Computed values

[r²SCAN+rVV10] orthorhombic ordered InSe0.75S0.25 (0 1 0) surface (Pmn21), 2 In termination above 2 Se: surface relaxation Δz of the outer In atoms (relative to the slab center, outward positive) = 0.01 Å
[r²SCAN+rVV10] orthorhombic HfBaTe3 (0 0 1) surface (Pnma), Te termination above Ba: surface relaxation Δz of the outer Te atoms (relative to the slab center, outward positive) = 0.02 Å
[r2SCAN] orthorhombic Ta2As (0 1 0) surface (Pnnm), Ta termination above TaAs: surface relaxation Δz of the outer Ta atoms (relative to the slab center, outward positive) = -0.35 Å
[r2SCAN] KAu(SO4)2 (C2/c), (110) surface, ending in K over 2 O: surface relaxation Δz of the outer K atoms (relative to the slab center, outward positive) = -0.24 Å
[r2SCAN] BaNi2Ge2 (Pnma), (010) surface, ending in half a plane of Ba over Ge: surface relaxation Δz of the outer Ba atoms (relative to the slab center, outward positive) = -0.36 Å
[r2SCAN] Sr3Al3NbSi2O14 (P321), (10-10) surface, ending in O over Sr: surface relaxation Δz of the outer O atoms (relative to the slab center, outward positive) = -0.13 Å
[r2SCAN] hexagonal Al3Pd2RhZr3 (10-10) surface (P-62m), Zr termination above Pd: surface relaxation Δz of the outer Zr atoms (relative to the slab center, outward positive) = -0.23 Å
[r2SCAN] monoclinic ZnB3O7H3 (1 0 0) surface (P21/c), O termination above BH: surface relaxation Δz of the outer O atoms (relative to the slab center, outward positive) = -0.16 Å
[r2SCAN] half-Heusler PdScSb (1 0 0) surface, a half-occupied layer of Pd termination above ScSb: surface relaxation Δz of the outer Pd atoms (relative to the slab center, outward positive) = -0.37 Å
[r2SCAN] TaPd2 (Immm), (001) surface, ending in Pd over Ta: surface relaxation Δz of the outer Pd atoms (relative to the slab center, outward positive) = -0.04 Å
[r2SCAN] tetragonal Si3C (1 0 0) surface (P-4m2), a half-occupied layer of SiC termination above 2 Si: surface relaxation Δz of the outer Si atoms (relative to the slab center, outward positive) = -0.44 Å, surface relaxation Δz of the outer C atoms (relative to the slab center, outward positive) = -0.49 Å
[r2SCAN] orthorhombic ZnCu2SiTe2Se2 (0 1 0) surface (Fmm2), a half-occupied layer of Cu2Te2 termination above ZnSiSe2: surface relaxation Δz of the outer Te atoms (relative to the slab center, outward positive) = 0.31 Å, surface relaxation Δz of the outer Cu atoms (relative to the slab center, outward positive) = -0.78 Å
[r2SCAN] cubic AlMnAu2 (1 1 0) surface (Fm-3m), AlMnAu2 termination above AlMnAu2: surface relaxation Δz of the outer Au atoms (relative to the slab center, outward positive) = -0.02 Å, surface relaxation Δz of the outer Mn atoms (relative to the slab center, outward positive) = 0.10 Å, surface relaxation Δz of the outer Al atoms (relative to the slab center, outward positive) = -0.05 Å
[r²SCAN+rVV10] triclinic C5H9CdClN2S3 (0 0 1) surface (P-1), H (out of CH2) termination above H (out of CH), C (out of CH), CH (out of CH2) and 2 H: surface relaxation Δz of the outer H atoms (relative to the slab center, outward positive) = -0.15 Å
[r²SCAN+rVV10] triclinic K2CdSbS4H (0 1 0) surface (P-1), K termination above K and S: surface relaxation Δz of the outer K atoms (relative to the slab center, outward positive) = -0.14 Å
[r2SCAN] tetragonal ScKRb2F6 (1 1 2) surface, 2 F termination above F: surface relaxation Δz of the outer F atoms (relative to the slab center, outward positive) = -0.26 Å
[r2SCAN] hexagonal PtLi2 (10-10) surface (P6/mmm), Li termination above Pt: surface relaxation Δz of the outer Li atoms (relative to the slab center, outward positive) = 0.01 Å
[r²SCAN+rVV10] tetragonal Hf2Ba3S7 (1 0 1) surface (I4/mmm), a half-occupied layer of S termination above HfS, S and Ba: surface relaxation Δz of the outer S atoms (relative to the slab center, outward positive) = -0.16 Å
[r2SCAN] cubic perovskite SrFeO3 (Pm-3m), (210) surface, ending in half a plane of SrO over FeO2: surface relaxation Δz of the outer Sr atoms (relative to the slab center, outward positive) = -0.26 Å, surface relaxation Δz of the outer O atoms (relative to the slab center, outward positive) = -0.12 Å
[r2SCAN] CeY3S6 (P21/m), (001) surface, ending in S over YS: surface relaxation Δz of the outer S atoms (relative to the slab center, outward positive) = 0.12 Å
[r2SCAN] orthorhombic TiO(SO4)·H2O (1 0 1) surface (P212121), a half-occupied layer of O termination above 2 O and O: surface relaxation Δz of the outer O atoms (relative to the slab center, outward positive) = -0.22 Å
[r2SCAN] cubic TlMg2Li (1 1 0) surface (Fm-3m), TlMg2Li termination above TlMg2Li: surface relaxation Δz of the outer Li atoms (relative to the slab center, outward positive) = 0.43 Å, surface relaxation Δz of the outer Mg atoms (relative to the slab center, outward positive) = 0.05 Å, surface relaxation Δz of the outer Tl atoms (relative to the slab center, outward positive) = 0.15 Å
[r2SCAN] tetragonal GaAuV (0 0 1) surface (P4/nmm), Au termination above Ga: surface relaxation Δz of the outer Au atoms (relative to the slab center, outward positive) = -0.08 Å
[r2SCAN] NaNd2OsO6 (P21/c), (001) surface, ending in half a plane of Nd over O, O, O, NaOs, O, O, O, 2 Nd and O: surface relaxation Δz of the outer Nd atoms (relative to the slab center, outward positive) = -0.38 Å